MgNiIn (Pnma) by GGA-PBEsol => compression modulus 72 GPa
GaAl$_2$B$_3$N$_6$ (Pm), neutral B on the Al site (site 1 of 2), relative to the pure elements, supercell of 24 atoms by HSE => formation energy 0.98 eV
Na2Al2SSe3 (C2), Sb substituting for S, 1 in 6 by GGA-PBEsol => total magnetic moment per cell 1 μB, largest single-site spin moment (m$_{max}$) 0.325 μB
Ba$_3$SeTe$_2$ (P$\bar{3}$m1) by HSE => a 4.878 angstrom, lattice constant c 11.99 angstrom, ρ 5.016 g/cm^3, mean nearest-neighbor separation 3.432 angstrom, average distance between Ba and its 6 nearest neighbours 3.454 angstrom
SrAuAg (Pnma), (110) facet, 6.0 Å thick by HISS (remark: doubtful: it includes the strain energy of another functional's geometry) => surface energy γ 0.75 J/m^2
ordered Ge$_{1.5}$Si$_{3.5}$C (P3m1), neutral C self-interstitial, relative to the pure elements, supercell of 36 atoms by r²SCAN (remark: doubtful: the cells may differ in a second way, such as a distortion that only some of them made, so their differences needn't come from the stated change) => formation energy 1.24 eV
Ca$_6$Pt$_5$Au (Immm), neutral Ca vacancy (next to 2 Au, 6 Ca and 6 Pt), 24 atoms per supercell by HSE => mean density of states in a window of roughly ±0.4 eV centred on E$_F$ 0.249 states/eV per atom
ordered GaP$_{0.75}$As$_{0.25}$ (Cc) by RS-DDH => calculated largest gap near E$_F$ 1.833 eV, calculated occupied-unoccupied gap 1.833 eV; vs experiment: GaP0.75As0.25 (alloy, F-43m): band gap 2.12 eV (300 K, indirect, single-crystal epitaxial film, optical measurement)
YbNi$_4$P$_2$ (P4$_2$/mnm), (001) facet, 8.8 Å thick by r²SCAN+rVV10 => vacuum work function 4.17 eV
VAgAl$_2$ (P4/mmm), (110) facet, 9.7 Å thick by r²SCAN+D3(BJ)-ATM => mean density of states in a window of roughly ±0.2 eV centred on E$_F$ 0.351 states/eV per atom
Zn$_7$S$_3$Se$_4$ (R3m), Cl incorporated on the Se sublattice (site 2 of 4), 1 in every 12 substituted by HSE => calculated largest gap near E$_F$ 2.093 eV, calculated occupied-unoccupied gap 0.000 eV
Y$_2$PtTe (R3m), (11$\bar{2}$0) facet, 12.4 Å thick by GGA-PBEsol => surface energy γ 1.10 J/m^2
CaCu$_2$Si (P6$_3$/mmc) by DFT-LDA => calculated bandgap energy 0.00 eV
Sc$_5$Pd$_2$As (Fmmm) by r²SCAN => mean density of states in a window of roughly ±0.4 eV centred on E$_F$ 0.815 states/eV per atom
ZrMo4, (100) film, about 7 Å thick ({210} on the underlying cubic axes), with Nb for the outermost Mo by HSE => vacuum work function 4.21 eV
SrTaIr (P4/nmm), (100) facet, 9.0 Å thick by GGA-PBEsol => surface energy γ 1.51 J/m^2